## GaB3N3As (Cm, No. 8), at 2 GPa
rev-vdW-DF2 results
remark: doubtful: the gap is so narrow that the bands may be inverted
hole mass (harmonic mean over directions): 0.386 m_e

## CsLiSnN2 (P-4m2, No. 115)
r²SCAN+rVV10 results
remark: doubtful
hole mass (harmonic mean over directions): 1.579 m_e

## GeTe, sheet
PBEsol results
hole mass (harmonic mean over directions): 0.079 m_e
mean in-plane Young's modulus of the sheet: 51.42 N/m

## ScVAs2Br2 (Pm, No. 6), +1.5% uniaxial strain along [010]
LDA results
remark: doubtful
hole mass (harmonic mean over directions): 1.892 m_e

## InGa4AlN6 (Cm), -1% biaxial strain in the (010) plane
PBEsol results
hole mass (harmonic mean over directions): 0.519 m_e
energy relative to the unstrained cell: 2.749 meV/atom
mean in-plane stress, positive in tension: -3.613 GPa

## Al6PAs2Sb3 (P3m1, No. 156), +0.75% biaxial strain in the (0001) plane
LDA results
hole mass (harmonic mean over directions): 0.262 m_e
energy relative to the unstrained cell: 1.239 meV/atom
mean in-plane stress, positive in tension: 1.033 GPa

## GeSi2C3 (P63mc, No. 186), -1.6% biaxial strain in the (11-20) plane
PBE results
hole mass (harmonic mean over directions): 0.590 m_e
energy relative to the unstrained cell: 9.050 meV/atom
mean in-plane stress, positive in tension: -8.271 GPa

## ScSnGeSbSe5 (P3m1), +1% biaxial strain in the (0001) plane
r2SCAN results
hole mass (harmonic mean over directions): 1.072 m_e

## Zn2SnGeO6 (R3)
PBE results
remark: doubtful
hole mass (harmonic mean over directions): 2.422 m_e

## BaSrHf2O6 (P4/mmm, No. 123), at 4.5 GPa
PBEsol results
remark: doubtful
hole mass (harmonic mean over directions): 1.192 m_e

## cinnabar-type mercuric oxide (P3121, No. 152)
PBE+rVV10L results
remark: doubtful
hole mass (harmonic mean over directions): 1.751 m_e

## Ge5SSeTe3 (Cm), +2% uniaxial strain along [010]
PBE results
hole mass (harmonic mean over directions): 0.200 m_e
energy relative to the unstrained cell: 2.028 meV/atom
uniaxial stress, positive in tension: 1.335 GPa

## SnMgO2 (P4/nmm, No. 129)
rev-vdW-DF2 results
hole mass (harmonic mean over directions): 1.087 m_e

## ScGe2SbTe5 (P3m1, No. 156)
GLLB-SC results
hole mass (harmonic mean over directions): 0.121 m_e

## indium monoselenide, isolated sheet, +1% biaxial strain in its plane
PBE results
remark: doubtful
hole mass (harmonic mean over directions): 3.178 m_e

## laffittite (AgHgAsS3), -4.5% biaxial strain in the (001) plane
LAK results
hole mass (harmonic mean over directions): 1.120 m_e